## a free-standing (-111) film of 4 cation layers cut from monoclinic (P21/c) Hf0.5Zr0.5O2, Hf and Zr in alternate planes, bare
HSE06 on r²SCAN+rVV10 geometries results
remark: not checked against measurements; the k-mesh can miss a band edge
mean IE of the two faces: 7.53 eV
depth of the conduction band minimum below the vacuum level, averaged over both faces: 2.41 eV
computed band gap (counting any surface states): 5.13 eV